Calculated properties

Within r2SCAN meta-GGA, an O vacancy next to 2 substitutional N on 2 neighboring O sites, near the interface of amorphous HfO$_2$ on amorphous In$_2$O$_3$ (in the amorphous HfO$_2$, 1.0 Å away from interface 1) (remark: one site in one model; shallow levels aren't counted; involves a charge at which two N have bonded as N2 or its anion; the defect moves or rebonds away from this site; its depth differs with its charge) is found to have a Fermi-level-independent charge state in the band gap of amorphous In$_2$O$_3$ of 6 e.